Computed values

When CrSc2TeO8 (Cmmm) (300 K) is calculated with r2SCAN, the cubic forces at classical thermal displacements percent of harmonic is 14, the four phonon percent of heat carrying phonons scattering is 3 and the tunnelling percent of conductivity is 3.